Simulation summary

| Crystal | Space group | Theory | Volume [Å3/atom] |
|---|---|---|---|
| Cd₂CaK₂Te₄ | #12 | MACE-MPA-0+D3(BJ) (machine-learned potential) | 33.6 |